First-principles data

| formula | space group | case | method | remark | Fermi contact term for ⁶⁹Ga [MHz] | dipolar hyperfine coupling T(⁶⁹Ga) (A∥ = A_iso + 2T) [MHz] |
|---|---|---|---|---|---|---|
| wurtzite GaN | P63mc | As on N's site next to Fe on Ga's site, charge 0, spin 5/2, about C3v symmetry, nucleus: Ga with 4 N at 1.96 to 1.97 Å, 5.62 Å from the atom with the most spin | PBEsol on HSE06 geometries | the isotropic part lacks core polarization | -3.22 | 0.19 |
| monoclinic Ga2O3 | - | substitutional Be impurity at the Ga site adjacent to a substitutional Fe impurity at the Ga site, charge -1, spin 5/2, on the Ga site with 4 O at a mean 1.84 Å and the Ga site with 6 O at a mean 2.00 Å, about C1 symmetry, nucleus: Ga with 6 O at 1.92 to 2.18 Å, 2.94 Å from the atom with the most spin | r2SCAN on HSE06 geometries | the isotropic part lacks core polarization; in a test radical the isotropic part was over 25% off the all-electron value | 6.66 | 0.76 |